With DFT-PBEsol, we obtain for orthorhombic Cd4SnTe5 (space group Immm) an elastic Debye temperature of 210.9 K.
With SevenNet-0+D3(BJ) (machine-learned potential), we obtain for orthorhombic Ga4PAsSb2 (space group Pmm2) an elastic Debye temperature of 214.8 K.
With DFT-PBEsol, we obtain for tetragonal NbCu2Ag (space group P4/mmm) an elastic Debye temperature of 311.2 K.
With DFT-PBEsol, we obtain for YZrP2 (space group R-3m) an elastic Debye temperature of 464.4 K.
Calculations on orthorhombic CsMgAuTe2 (space group Cmme) with DFT-PBEsol yield an elastic Debye temperature of 115.9 K.
With DFT-PBEsol, we obtain for orthorhombic MoAl2 (space group Cmmm) an elastic Debye temperature of 510.1 K.
Calculations on tetragonal LiAgZnSiSe4 (space group I-4) with DFT-PBEsol yield an elastic Debye temperature of 228.4 K.
Calculations on CsPS3 (space group Immm) with DFT-PBEsol yield an elastic Debye temperature of 137.3 K.